Formula; Space group; Case; Theory; Result
monoclinic InGa₂NAsP; #6; -; WC; computed band-gap energy 0.0 eV
trigonal Na₂Nb₂Se₃S; #156; -; MACE-MPA-0 (machine-learned potential); "C44 35.42 GPa; Hill-averaged Poisson ratio 0.253; polycrystalline longitudinal sound velocity 5.062 km/s; polycrystalline transverse sound velocity 2.910 km/s; Debye characteristic temperature from elastic data 353.2 K"
monoclinic Fe₂Pt₃Pd₂; #12; spins parallel; LDA; maximum site-projected spin moment 2.966 μ_B
tetragonal MnFe₃Ga₄; #123; -; PET-OMat-S (machine-learned potential); "Voigt–Reuss–Hill shear modulus 46.45 GPa; VRH-averaged elastic modulus E 125.7 GPa; C11 184.8 GPa; C12 122.5 GPa; C13 132.3 GPa; C33 147.6 GPa"